Ce-doped tetragonal HfO<sub>2</sub> (P42/nmc) with 3.12% of the cation sites substituted, stress-free, one quasi-random Hf31CeO64 cell; LDA (remark: the same calculation in r2SCAN+rVV10 missed its lab check; functionals disagree widely); mean static dielectric constant at fixed strain: 54.0; smallest principal value of ε<sub>r</sub>^S (static): 18.9; intermediate principal static κ at fixed strain: 70.7; highest principal component of the static clamped-strain permittivity: 72.5
P42/nmc-phase Hf<sub>0.5</sub>Zr<sub>0.5</sub>O<sub>2</sub> whose cation sites are 6.25% Al and whose O sites are 1.56% vacant, the vacancies compensating the dopant, clamped to the polar phase's (001) plane at -2% biaxial strain, in its own lowest orientation, one quasi-random Hf15Zr15Al2O63 cell; LDA (remark: the same calculation in r2SCAN+rVV10 missed its lab check; functionals disagree widely); mean static dielectric constant at fixed strain: 34.2; strain-clamped static relative permittivity normal to the film, fourfold axis perpendicular to the film normal: 42.4; smallest principal value of ε<sub>r</sub>^S (static): 20.2; intermediate principal static κ at fixed strain: 39.5; highest principal component of the static clamped-strain permittivity: 42.7
ZrO<sub>2</sub> in the monoclinic P21/c phase, Ga substituting on 6.25% of cation sites and F on 3.12% of anion sites, stress-free, one quasi-random Zr30Ga2O62F2 cell; LDA; mean static dielectric constant at fixed strain: 19.0; smallest principal value of ε<sub>r</sub>^S (static): 15.8; intermediate principal static κ at fixed strain: 20.1; highest principal component of the static clamped-strain permittivity: 21.0
tetragonal (P42/nmc) HfO2 with Gd on 6.25% of the cation sites and F on 3.12% of the anion sites, stress-free, one quasi-random Hf30Gd2O62F2 cell; PBEsol (remark: the same calculation in r2SCAN+rVV10 missed its lab check; the tetragonal cell is distorted, and is tetragonal only on average); mean static dielectric constant at fixed strain: 47.1; smallest principal value of ε<sub>r</sub>^S (static): 20.2; intermediate principal static κ at fixed strain: 49.2; highest principal component of the static clamped-strain permittivity: 71.9
HfO<sub>2</sub> (polar orthorhombic, No. 29) doped with La and Ta on 6.25% and 6.25% of the cation sites respectively, (001) film at -2% biaxial strain, one quasi-random Hf28La2Ta2O64 cell; PBEsol (remark: not checked against measurements); mean static dielectric constant at fixed strain: 22.7; low-frequency dielectric constant along the growth direction at constant strain: 23.6; average ion-clamped dielectric constant ε<sub>∞</sub>: 5.22; static dielectric constant for E ∥ a (long axis), clamped cell: 19.9; static dielectric tensor component ε<sub>22</sub> at constant strain: 24.5; static dielectric constant along the polar c axis at fixed strain: 23.6
Ti-doped tetragonal Hf<sub>0.5</sub>Zr<sub>0.5</sub>O<sub>2</sub> (P42/nmc) with 37.5% of the cation sites substituted, stress-free, one quasi-random Ti12Hf10Zr10O64 cell; r²SCAN+rVV10 (remark: this method missed its lab check; the tetragonal cell is distorted, and is tetragonal only on average); mean static dielectric constant at fixed strain: 45.6; smallest principal value of ε<sub>r</sub>^S (static): 20.9; intermediate principal static κ at fixed strain: 46.6; highest principal component of the static clamped-strain permittivity: 69.1
ferroelectric orthorhombic (Pca2_1) HfO<sub>2</sub> with 4.69% uncompensated oxygen vacancies (per O site), stress-free, Hf32O61 cell; LDA (remark: not checked against measurements); mean static dielectric constant at fixed strain: 21.7; average ion-clamped dielectric constant ε<sub>∞</sub>: 5.88; static dielectric constant for E ∥ a (long axis), clamped cell: 19.9; static dielectric tensor component ε<sub>22</sub> at constant strain: 23.9; static dielectric constant along the polar c axis at fixed strain: 21.3
P42/nmc-phase ZrO<sub>2</sub> whose cation sites are 3.12% Ca and whose O sites are 1.56% vacant, the vacancies compensating the dopant, clamped to the polar phase's (111) plane at -1% biaxial strain, in its own lowest orientation, one quasi-random Zr31CaO63 cell; LDA (remark: the same calculation in r2SCAN+rVV10 missed its lab check); mean static dielectric constant at fixed strain: 39.0; static κ normal to the film at fixed strain, fourfold axis about 55° off the film normal: 43.6; smallest principal value of ε<sub>r</sub>^S (static): 21.6; intermediate principal static κ at fixed strain: 40.6; highest principal component of the static clamped-strain permittivity: 54.7
tetragonal ZrO<sub>2</sub> in P42/nmc with La at 6.25% and Ga at 6.25% of the cation sites and O vacancies at 3.12% of the O sites for charge neutrality, stress-free, one quasi-random Zr28La2Ga2O62 cell; HSE06 (remark: the same calculation in r2SCAN+rVV10 missed its lab check; the tetragonal cell is distorted, and is tetragonal only on average); mean static dielectric constant at fixed strain: 29.9; smallest principal value of ε<sub>r</sub>^S (static): 26.0; intermediate principal static κ at fixed strain: 29.0; highest principal component of the static clamped-strain permittivity: 34.7
monoclinic ZrO<sub>2</sub>, space group P21/c, with Ge substituted on 25% of the cation sublattice, stress-free, one quasi-random Zr24Ge8O64 cell; PBEsol (remark: the monoclinic phase is strongly distorted); mean static dielectric constant at fixed strain: 23.6; smallest principal value of ε<sub>r</sub>^S (static): 17.2; intermediate principal static κ at fixed strain: 21.7; highest principal component of the static clamped-strain permittivity: 32.0
HfO<sub>2</sub> (polar orthorhombic, No. 29) doped with Gd and Nb on 6.25% and 6.25% of the cation sites respectively, stress-free, one quasi-random Hf28Gd2Nb2O64 cell; r2SCAN; mean static dielectric constant at fixed strain: 23.2; static dielectric constant for E ∥ a (long axis), clamped cell: 20.3; static dielectric tensor component ε<sub>22</sub> at constant strain: 25.6; static dielectric constant along the polar c axis at fixed strain: 23.8
tetragonal (P42/nmc) Hf0.5Zr0.5O2 with Gd on 6.25% of the cation sites and compensating vacancies on 1.56% of the O sites, clamped to the polar phase's (001) plane at +1% biaxial strain, in its own lowest orientation, one quasi-random Hf15Zr15Gd2O63 cell; r²SCAN+rVV10 (remark: this method missed its lab check; the tetragonal cell is distorted, and is tetragonal only on average); mean static dielectric constant at fixed strain: 31.9; strain-clamped static relative permittivity normal to the film, fourfold axis perpendicular to the film normal: 38.0; smallest principal value of ε<sub>r</sub>^S (static): 20.7; intermediate principal static κ at fixed strain: 36.3; highest principal component of the static clamped-strain permittivity: 38.7
vacancy-compensated Mg-doped Pca2₁ ZrO<sub>2</sub>, Mg on 3.12% of cation sites and vacancies on 1.56% of O sites, (001) film at 0% biaxial strain, one quasi-random Zr31MgO63 cell; r2SCAN (remark: not checked against measurements); mean static dielectric constant at fixed strain: 25.7; low-frequency dielectric constant along the growth direction at constant strain: 28.2; average ion-clamped dielectric constant ε<sub>∞</sub>: 4.95; static dielectric constant for E ∥ a (long axis), clamped cell: 21.5; static dielectric tensor component ε<sub>22</sub> at constant strain: 27.3; static dielectric constant along the polar c axis at fixed strain: 28.2
polar orthorhombic (Pca21) HfO2 with Sr on 6.25% of the cation sites and compensating vacancies on 3.12% of the O sites, (111) film at -2% biaxial strain, one quasi-random Hf30Sr2O62 cell; PBEsol (remark: not checked against measurements); mean static dielectric constant at fixed strain: 22.8; low-frequency dielectric constant along the growth direction at constant strain: 25.8; average ion-clamped dielectric constant ε<sub>∞</sub>: 5.02; static dielectric constant for E ∥ a (long axis), clamped cell: 19.9; static dielectric tensor component ε<sub>22</sub> at constant strain: 22.5; static dielectric constant along the polar c axis at fixed strain: 26.0
monoclinic P21/c ZrO<sub>2</sub> with 6.25% cation-site Ca doping and 3.12% of O sites vacant for charge compensation, clamped to the polar phase's (001) plane at -2% biaxial strain, in its own lowest orientation, one quasi-random Zr30Ca2O62 cell; r2SCAN (remark: not checked against measurements); mean static dielectric constant at fixed strain: 18.9; static ε<sub>zz</sub> at fixed strain, z along the film normal, the long axis along z and the twofold axis normal to z: 16.5; average ion-clamped dielectric constant ε<sub>∞</sub>: 4.72; smallest principal value of ε<sub>r</sub>^S (static): 16.3; intermediate principal static κ at fixed strain: 19.7; highest principal component of the static clamped-strain permittivity: 20.7
monoclinic (P21/c) Hf0.5Zr0.5O2 with Ge on 6.25% of the cation sites, clamped to the polar phase's (111) plane at +3% biaxial strain, in its own lowest orientation, one quasi-random Hf15Zr15Ge2O64 cell; r2SCAN (remark: not checked against measurements); mean static dielectric constant at fixed strain: 20.5; clamped out-of-plane static dielectric constant, long axis tilted ~55° and 2-fold axis ~55° from the film normal, the normal lying within the obtuse angle: 20.1; average ion-clamped dielectric constant ε<sub>∞</sub>: 4.78; smallest principal value of ε<sub>r</sub>^S (static): 16.6; intermediate principal static κ at fixed strain: 21.0; highest principal component of the static clamped-strain permittivity: 23.8